Computed values

1. AuSn₂P [R3m]: r2SCAN imaginary part of the dielectric constant due to interband transitions at 3 eV 12, imaginary part of the dielectric constant due to interband transitions at 5 eV 5.4
2. Pd₇Ge₂Sb [I4/mmm]: r2SCAN imaginary part of the dielectric constant due to interband transitions at 3 eV 11, imaginary part of the dielectric constant due to interband transitions at 5 eV 6.8